DFT results

orthorhombic NiV2Ta3 (Cmmm, No. 65) by r²SCAN-L (remark: doubtful: it includes the strain energy of another functional's geometry) → mixing energy relative to V5Ni and Ta5Ni in the Cmmm structure -21.45 meV per atom